Calculated properties

According to PBEsol+D3, monoclinic ordered CsHgBrI0.5Cl1.5 (space group Pm) (remark: doubtful: it includes the strain energy of another functional's geometry) has an enthalpy of mixing ΔH_mix from the P21/m end members CsHgBrI2 and CsHgBrCl2 of -10.72 meV atom⁻¹.
At the PBEsol level, CsHgBrICl (space group P21/m) (remark: doubtful: the cell and its end members may not have kept one structure) shows an enthalpy of mixing ΔH_mix from the P21/m end members CsHgBrI2 and CsHgBrCl2 of -1.106 meV atom⁻¹.